{"formula": "GaAl2Sb3", "sg": "P-3m1", "xc": "PBE", "crystallographic density D_x [g/cm^3]": 5.606, "mean nearest-neighbor separation [Å]": 2.878, "lattice parameter along the a axis [Å]": 4.089, "unit-cell parameter c [Å]": 20.01, "mean bond length between the Sb site and its 6 nearest neighbours [Å]": 2.890}
{"formula": "Hf2Au", "sg": "I4/mmm", "xc": "PBE", "crystallographic density D_x [g/cm^3]": 14.93, "mean nearest-neighbor separation [Å]": 2.980, "lattice parameter along the a axis [Å]": 3.243, "unit-cell parameter c [Å]": 11.72, "mean bond length between the Au site and its 8 nearest neighbours [Å]": 2.980, "experimental value": "a = 3.231, c = 11.606 Å (C11b)"}
{"formula": "cobalt monosilicide", "sg": "P63/mmc", "case": "started as wurtzite", "xc": "PBEsol", "crystallographic density D_x [g/cm^3]": 4.971, "mean nearest-neighbor separation [Å]": 2.228, "lattice parameter along the a axis [Å]": 3.881, "unit-cell parameter c [Å]": 4.457, "d_min(Co–any atom) [Å]": 2.228, "experimental value": "CoSi (P213): density 6.582 g/cm³ (X-ray)"}
{"formula": "CaZn3O4", "sg": "R3m", "xc": "r²SCAN", "crystallographic density D_x [g/cm^3]": 4.771, "mean nearest-neighbor separation [Å]": 1.988, "lattice parameter along the a axis [Å]": 3.324, "unit-cell parameter c [Å]": 32.77, "mean bond length between the Ca site and its 4 nearest neighbours [Å]": 2.167}
{"formula": "carobbiite (potassium fluoride)", "xc": "PBE", "crystallographic density D_x [g/cm^3]": 2.434, "mean nearest-neighbor separation [Å]": 2.706, "lattice parameter along the a axis [Å]": 5.412, "mean bond length between the K site and its 6 nearest neighbours [Å]": 2.706, "experimental value": "density 2.5 g/cm³ (NaCl structure), a = 5.33 Å (sodium chloride structure, 298 K)"}
{"formula": "cubic antiperovskite Na3OI", "case": "-1.2% biaxial strain in the (001) plane", "xc": "PBE", "crystallographic density D_x [g/cm^3]": 3.360, "mean nearest-neighbor separation [Å]": 2.544, "min. Na–1NN distance [Å]": 2.341, "distance from sodium to the furthest atom in its first coordination sphere [Å]": 2.389, "out-of-plane strain normal to (001) [%]": 0.812}
{"formula": "BSb", "sg": "P63/mmc", "xc": "rev-vdW-DF2", "crystallographic density D_x [g/cm^3]": 4.703, "mean nearest-neighbor separation [Å]": 2.152, "lattice parameter along the a axis [Å]": 3.728, "mean bond length between the Sb site and its 3 nearest neighbours [Å]": 2.152}
{"formula": "rock salt cadmium oxide", "xc": "PBE+D3(BJ)", "crystallographic density D_x [g/cm^3]": 8.108, "mean nearest-neighbor separation [Å]": 2.360, "lattice parameter along the a axis [Å]": 4.721, "mean bond length between the Cd site and its 2 nearest neighbours [Å]": 2.360, "experimental value": "density 8150 kg/m³ (cubic, 298 K), a = 4.698 Å (cubic)"}
{"formula": "boron phosphide", "sg": "P-6m2", "xc": "PBE", "crystallographic density D_x [g/cm^3]": 3.329, "mean nearest-neighbor separation [Å]": 2.188, "lattice parameter along the a axis [Å]": 2.999, "unit-cell parameter c [Å]": 2.676, "d_min(B–any atom) [Å]": 2.188, "experimental value": "BP (sphalerite, F-43m): density 2.9 g/cm³ (low-temperature form)"}
{"formula": "TlHF2", "sg": "P4/mmm", "xc": "PBE", "crystallographic density D_x [g/cm^3]": 5.355, "mean nearest-neighbor separation [Å]": 2.058, "lattice parameter along the a axis [Å]": 4.490, "unit-cell parameter c [Å]": 3.744, "mean bond length between the Tl site and its 2 nearest neighbours [Å]": 1.872}
{"formula": "Zr2SSe2Te", "sg": "P3m1", "xc": "r²SCAN+D3(BJ)", "crystallographic density D_x [g/cm^3]": 5.288, "mean nearest-neighbor separation [Å]": 2.698, "lattice parameter along the a axis [Å]": 3.714, "unit-cell parameter c [Å]": 26.29, "mean bond length between the Zr site and its 6 nearest neighbours [Å]": 2.730}
{"formula": "SiPdGe", "sg": "P4/nmm", "xc": "r²SCAN", "crystallographic density D_x [g/cm^3]": 7.017, "mean nearest-neighbor separation [Å]": 2.544, "lattice parameter along the a axis [Å]": 3.666, "unit-cell parameter c [Å]": 7.293, "mean bond length between the Si site and its 12 nearest neighbours [Å]": 2.846}
{"formula": "HfTa3Si4", "sg": "Pmmn", "xc": "PBEsol", "crystallographic density D_x [g/cm^3]": 10.95, "mean nearest-neighbor separation [Å]": 2.598, "lattice parameter along the a axis [Å]": 3.598, "unit cell dimension b [Å]": 7.537, "unit-cell parameter c [Å]": 9.324, "average distance from the Ta site to its first coordination shell [Å]": 2.826}
{"formula": "face-centered cubic cobalt", "case": "+2.4% biaxial strain in the (001) plane", "xc": "PBE", "crystallographic density D_x [g/cm^3]": 8.763, "mean nearest-neighbor separation [Å]": 2.488, "min. Co–1NN distance [Å]": 2.488, "distance from cobalt to the furthest atom in its first coordination sphere [Å]": 2.555, "out-of-plane strain normal to (001) [%]": -3.014, "experimental value": "unstrained Co (fcc, Fm-3m): density 8.8 g/cm³ (298 K)"}
{"formula": "Mg3Cd2ZnSe6", "sg": "P1", "case": "P1 order with 50% unlike pairs", "xc": "PBEsol", "crystallographic density D_x [g/cm^3]": 4.429, "mean nearest-neighbor separation [Å]": 2.538, "lattice parameter along the a axis [Å]": 8.006, "unit cell dimension b [Å]": 8.431, "unit-cell parameter c [Å]": 10.84}
{"formula": "Y2ZnZrO6", "sg": "P21/c", "xc": "PBE", "crystallographic density D_x [g/cm^3]": 5.667, "mean nearest-neighbor separation [Å]": 2.100, "lattice parameter along the a axis [Å]": 8.149, "unit cell dimension b [Å]": 5.382, "unit-cell parameter c [Å]": 5.754, "β angle of the conventional unit cell [deg]": 91.38}